{"compound": "4-cation-layer (0001) free-standing slab of La2O3 in the hexagonal P-3m1 phase", "system": "indexing cell 3.9 × 3.9 × 6.1 Å, surface cell 2×2, HF coverage per face: 3 per 53 Å²", "method": "r2SCAN+rVV10", "remark": "not checked against measurements; the film left that phase as it relaxed, and what it became depends on the search; the phase may yet survive in DFT", "bond length averaged over cation layer 1 as counted from each of the two surfaces [Å]": 2.473, "bond length averaged over cation layer 2 as counted from each of the two surfaces [Å]": 2.434}
{"compound": "a free-standing (110) film of 12 cation layers cut from anatase (I41/amd) TiO2", "system": "with 1 HF taken up on each face per 25 Å² cell", "method": "r2SCAN+rVV10", "remark": "not checked against measurements", "bond length averaged over cation layer 1 as counted from each of the two surfaces [Å]": 1.853, "bond length averaged over cation layer 2 as counted from each of the two surfaces [Å]": 1.943, "bond length averaged over cation layer 3 as counted from each of the two surfaces [Å]": 1.941, "bond length averaged over cation layer 4 as counted from each of the two surfaces [Å]": 1.946, "bond length averaged over cation layer 5 as counted from each of the two surfaces [Å]": 1.944, "bond length averaged over cation layer 6 as counted from each of the two surfaces [Å]": 1.945}
{"compound": "free-standing ZrO2 slab (parent phase: antipolar orthorhombic Pbca, orientation: (100), cation layers: 6)", "system": "orientation referred to a 10.1 Å × 5.3 Å × 5.1 Å cell, in-plane strain ε_xx = ε_yy = -3%, uncovered faces", "method": "r2SCAN+rVV10", "remark": "not checked against measurements; it may have no barrier to the lower form; only metastable", "bond length averaged over cation layer 1 counting inward from the surface with the higher vacuum level E_vac [Å]": 2.049, "bond length averaged over cation layer 2 counting inward from the surface with the higher vacuum level E_vac [Å]": 2.094, "bond length averaged over cation layer 3 counting inward from the surface with the higher vacuum level E_vac [Å]": 2.140, "bond length averaged over cation layer 4 counting inward from the surface with the higher vacuum level E_vac [Å]": 2.130, "bond length averaged over cation layer 5 counting inward from the surface with the higher vacuum level E_vac [Å]": 2.099, "bond length averaged over cation layer 6 counting inward from the surface with the higher vacuum level E_vac [Å]": 2.065}
{"compound": "a free-standing (110) film of 10 cation layers cut from rock salt (Fm-3m) AlN", "system": "2×2 cell, with 2 HF taken up on each face per 46 Å² cell", "method": "r2SCAN+rVV10", "remark": "not checked against measurements", "bond length averaged over cation layer 1 as counted from each of the two surfaces [Å]": 1.886, "bond length averaged over cation layer 2 as counted from each of the two surfaces [Å]": 2.003, "bond length averaged over cation layer 3 as counted from each of the two surfaces [Å]": 2.014, "bond length averaged over cation layer 4 as counted from each of the two surfaces [Å]": 2.014, "bond length averaged over cation layer 5 as counted from each of the two surfaces [Å]": 2.015}